When the (110) surface of LaCoSi3 (space group I4mm) (no spin) is calculated with r2SCAN, the workfunction is 3.92 eV. We ran r2SCAN on the (110) surface of ScFeCo (space group Imma) and found that its workfunction is 3.60 eV. We ran r2SCAN on a (010) slab of Y4Hf4N9 (space group Immm) and found that its workfunction is 2.16 eV. When a (10-11) slab of LaSi2 (lanthanum disilicide) (space group P6/mmm) is calculated with r2SCAN, the workfunction is 3.81 eV. We ran r2SCAN on a (111) slab of antiperovskite Ni3InN (nonmagnetic calculation) and found that its workfunction is 4.85 eV. We ran r²SCAN+rVV10 on a (110) slab of Ba4Pt2Bi (space group I-42d) and found that its workfunction is 2.24 eV. When a (10-11) slab of Ca3Ir2 (space group R-3) is calculated with r2SCAN, the workfunction is 3.00 eV. When a (116) slab of Ba2Ag6As5 (space group I4/mmm) is calculated with r2SCAN, the workfunction is 3.89 eV. We ran r2SCAN on a (001) slab of Sm3Er2Pt2Pb (space group I-42m) and found that its workfunction is 3.99 eV. We ran r2SCAN on the (100) surface of Mn2Co3Al (space group Cmmm) and found that its workfunction is 4.49 eV. When a (021) slab of MoNiBi4 (space group P21212) is calculated with r²SCAN+rVV10, the workfunction is 4.37 eV. When a (10-14) slab of Ti5N4 (space group P-3m1) is calculated with r2SCAN, the workfunction is 2.95 eV. When a (0001) slab of NiPt2 (space group P63/mmc) is calculated with r2SCAN, the workfunction is 5.34 eV. We ran r²SCAN+rVV10 on a (001) slab of CsRu4GaAl2Ge (space group P4/nmm) and found that its workfunction is 2.09 eV. When a (101) slab of WNiB2 (space group Cmcm) is calculated with r2SCAN, the workfunction is 4.92 eV. When the (100) surface of GaIrO4 (space group Cmmm) is calculated with r2SCAN, the workfunction is 6.69 eV.